Calculated properties

We ran PBEsol on HSE06 geometries on Fᵢ-Mn(Ga) in wurtzite GaN in P6₃mc, #186 (charge +2, spin 1/2, about Cs symmetry, nucleus: Ga with 4 N at 1.93 to 2.00 Å, 3.21 Å from the atom with the most spin, mean of 2 alike) (remark: may be spin-contaminated; the isotropic part lacks core polarization) and found that its A_iso(⁶⁹Ga) is 11.3 MHz and its b(⁶⁹Ga) (axial hf term, A∥ = a + 2b) is 0.79 MHz.